Computed values

* Ti3Co2Au3 [P-62m]: r²SCAN (remark: metallic, and in good metals electrons carry most of the heat) bulk/shear modulus ratio 2.14, longitudinal sound velocity vL 4.66 km/s, transverse sound velocity 2.50 km/s, average sound velocity 2.79 km/s, ΘD 336 K, minimum lattice contribution to the thermal conductivity 0.88 W/m·K